{"formula": "ordered TiS1.5Se0.5", "sg": "#156", "case": "V_S⁰ center (site 1 of 3), supercell of 24 atoms", "xc": "r2SCAN+D3(BJ)", "remark": "doubtful", "density of states within about 0.4 eV of the Fermi level [states/eV per atom]": 0.423}
{"formula": "SrCa5", "sg": "C2/m", "case": "Hf substituting for Sr, 1 in 6", "xc": "PBE", "density of states within about 0.4 eV of the Fermi level [states/eV per atom]": 1.291}
{"formula": "Ca3Hg3AsP2", "sg": "#174", "xc": "revPBE+D3(BJ)", "density of states within about 0.4 eV of the Fermi level [states/eV per atom]": 0.379}
{"formula": "Li9Al4", "sg": "#2", "xc": "r2SCAN", "density of states within about 0.4 eV of the Fermi level [states/eV per atom]": 0.239}